{"compound": "osmium(VI) fluoride", "space_group": "Pnma, no. 62", "method": "r²SCAN+rVV10", "mean Os spin magnetic moment including the spin polarization it induces [μ_B]": 2}
{"compound": "YMgAu2Zn2", "space_group": "P-3m1, no. 164", "method": "r2SCAN meta-GGA", "elastic shear modulus [GPa]": 34.2, "modulus of elasticity [GPa]": 91.2, "Poisson's ratio": 0.33, "theoretical density [g/cm3]": 9.33, "bulk modulus [GPa]": 87.5, "universal anisotropy index A^U": 0.43}
{"compound": "TaTe3", "space_group": "P21/m, no. 11", "method": "HSE06 hybrid DFT", "theoretical energy gap [eV]": 0.00}
{"compound": "K3Mg2CdF9", "space_group": "P-3m1, no. 164", "method": "r2SCAN meta-GGA", "energy separation ΔE to the next valence band [eV]": 0.00}
{"compound": "Sr2Rh4ZnSb3", "space_group": "P-4m2, no. 115", "method": "r2SCAN meta-GGA", "Rh 4d orbital occupancy per atom": 8.6, "centroid of the occupied Rh 4d PDOS (EF = 0) [eV]": -2.48, "Zn 3d orbital occupancy per atom": 10, "centroid of the occupied Zn 3d PDOS (EF = 0) [eV]": -7.27, "Sb 5s orbital occupancy per atom": 1.6, "centroid of the occupied Sb 5s PDOS (EF = 0) [eV]": -10.19}
{"compound": "La2Pd4Sb3P", "space_group": "P-4m2", "method": "r2SCAN meta-GGA", "average interband ε₂ between 800 and 2500 nm": 32}
{"compound": "Ag2PdAuCl6", "space_group": "P1, no. 1", "method": "r²SCAN+rVV10", "ΔEf [eV/atom]": -0.56}
{"compound": "CuC4N10H10Br2", "space_group": "P-1, no. 2", "method": "r²SCAN+rVV10", "Vzz(Cu) [×10²¹ V/m²]": -8.80, "Cu quadrupolar asymmetry parameter ηQ": 0.10, "size of the Cu NMR quadrupolar coupling CQ [MHz]": 46.8, "max. NQR freq. (Cu) [MHz]": 23.4, "Vzz(Br) [×10²¹ V/m²]": 25.9, "Br quadrupolar asymmetry parameter ηQ": 0.23}
{"compound": "Sr6Au5As", "space_group": "Immm, no. 71", "method": "HSE06 hybrid DFT", "theoretical energy gap [eV]": 0.00}
{"compound": "AcSiBr", "space_group": "R-3m", "method": "r²SCAN+rVV10", "average volume per atom [Å³/atom]": 29.9}
{"compound": "Cu2Au2Si", "space_group": "Fmm2, no. 42", "method": "r2SCAN meta-GGA", "reflectance (λ = 450 nm) [%]": 55, "reflectance (λ = 550 nm) [%]": 60, "reflectance (λ = 633 nm) [%]": 59, "reflectance (λ = 650 nm) [%]": 59}
{"compound": "BaPd2PtGa4", "space_group": "R-3m, no. 166", "method": "r2SCAN meta-GGA", "400–700 nm absorption cross section per volume of a sphere in water in the small-particle limit [μm²/μm³]": 26, "700–1350 nm absorption cross section per volume of a sphere in water in the small-particle limit [μm²/μm³]": 4.9}